{"compound": "AgTa", "space_group": "#129", "method": "r2SCAN+rVV10", "remark": "doubtful: it includes the strain energy of another functional's geometry", "formation enthalpy [eV atom⁻¹]": 0.31}
{"compound": "MnGe2SeTe2", "space_group": "Immm", "method": "PBEsol+DMFT", "remark": "not the ground state", "maximum long-time d-shell magnetic moment in the paramagnetic phase [Bohr magnetons]": 4.792, "maximum equal-time d-shell moment [Bohr magnetons]": 4.815}